Q: What does rev-vdW-DF2 give for an ordered monolayer of the phosphonic acid C12H11O3P (R-PO(OH)2 → RPO3H* + ½ H2, R = biphenyl-4-yl) on bare Ag(111) surface (1-molecule cell, 3.47 molecules/nm²)?
A: The avg. no. of bonds to substrate is 3 per molecule and the average length of the bonds between the molecule's oxygen and surface silver is 2.38 angstrom.